According to RPBE on rescaled r2SCAN geometries, interstitial N in OsAl in Pm-3m (under 1 bar each of NH3 and H2, if no compound forms) (remark: not checked against measurements) has a log₁₀ solubility of N (N/host atomic ratio) at 100 °C of -26.6, a log₁₀ solubility of N (N/host atomic ratio) at 400 °C of -14.2 and a log₁₀ solubility of N (N/host atomic ratio) at 800 °C of -8.2. At the optB88-vdW//rev-vdW-DF2 level, Al(N(CH3)2)F2* → Al(N(CH3)2)F* + F* on the Al/Ni-terminated NiAl(110) surface (remark: the same calculation in rev-vdW-DF2 missed its lab check; the top lies below the separated reactants or products) shows an activation energy (E_a) relative to the adsorbed reactant state of 0.78 eV and a transition-state energy referenced to the vapor-phase reactant of -1.59 eV.